First-principles data

| Crystal | Space group | System | Theory | Remark | Surface energy σ [J m-2] |
|---|---|---|---|---|---|
| VMo2 | Cmcm | (010) surface, 13.0 Å film | PET-OMAD-S (machine-learned potential) | - | 3.03 |
| La2ScGe2(1 0 0) surface | No. 127 | 7.5 Å thick film | DFT-LDA | doubtful: it includes the strain energy of another functional's geometry | 1.42 |
| Hg5S3Se2(1 0 0) surface | No. 5 | 4.7 Å thick film | r2SCAN meta-GGA | doubtful: it includes the strain energy of another functional's geometry | 0.26 |
| WIr5Al4(1 1 0) surface | No. 123 | 4.1 Å thick film | rev-vdW-DF2 | doubtful: it includes the strain energy of another functional's geometry | 2.66 |
| ZrAg5(1 1 0) surface | No. 12 | 11.0 Å thick film | r2SCAN+SOC | doubtful: it includes the strain energy of another functional's geometry | 1.35 |
| In5PAs4(1 0 0) surface | No. 139 | 7.9 Å thick film | PET-MAD-S 1.6 (machine-learned potential) | - | 0.59 |
| SrHOBr | P63mc | (11-20) surface, 8.3 Å film | r2SCAN+D3(BJ) | - | 0.54 |
| YWO4 | Cmmm | (010) surface, 3.4 Å film | DFT-LDA | doubtful: it includes the strain energy of another functional's geometry | 1.24 |
| Ca2BN2Cl | Pnma | (001) surface, 13.4 Å film | optB88-vdW | doubtful: it includes the strain energy of another functional's geometry | 1.92 |
| Y4InSnC2(11-20) surface | No. 187 | 5.4 Å thick film | vdW-DF2 | doubtful: it includes the strain energy of another functional's geometry | 1.16 |
| TaFeRhZn(1 1 0) surface | No. 216 | 8.5 Å thick film | vdW-DF | doubtful: it includes the strain energy of another functional's geometry | 2.12 |
| Ag2Zn3Ga2 | C2/m | (100) surface, 4.3 Å film | PET-OMat-S (machine-learned potential) | - | 0.67 |
| RbScS2(11-20) surface | No. 166 | 11.4 Å thick film | DFT (PBEsol) | - | 0.53 |
| V4Cr | R-3m | (10-11) surface, 3.4 Å film | r2SCAN+rVV10 | - | 3.22 |
| C40 TaSi2(11-20) surface | No. 181 | 3.2 Å thick film | r2SCAN meta-GGA | - | 2.12 |
| TlHfSe2Cl(0 1 0) surface | No. 11 | 11.3 Å thick film | DFT (PBEsol) | - | 0.35 |
| NiCu5 | C2/m | (100) surface, 15.0 Å film | MACE-MPA-0 (machine-learned potential) | - | 1.58 |
| Sc2NiAg(1 1 0) surface | No. 123 | 9.0 Å thick film | PET-OMat-S (machine-learned potential) | - | 1.04 |
| Nb3Ni5Sb5(1 0 0) surface | No. 5 | 9.2 Å thick film | DFT-LDA | doubtful: it includes the strain energy of another functional's geometry | 1.94 |
| Ti2AgAl3 | Cmmm | (010) surface, 12.4 Å film | DFT-LDA | doubtful: it includes the strain energy of another functional's geometry | 2.11 |
| YPt2In(0 1 0) surface | No. 11 | 10.9 Å thick film | HSE06 hybrid DFT | doubtful: it includes the strain energy of another functional's geometry | 1.38 |
| MgSc2Au4In(11-20) surface | No. 166 | 4.7 Å thick film | HSE06 hybrid DFT | doubtful: it includes the strain energy of another functional's geometry | 1.03 |
| Zr6C2O(0 1 0) surface | No. 58 | 11.3 Å thick film | SevenNet-l3i5 (machine-learned potential) | - | 1.28 |
| Sr5Ca(1 1 0) surface | No. 123 | 13.1 Å thick film | vdW-DF2 | doubtful: it includes the strain energy of another functional's geometry | 0.32 |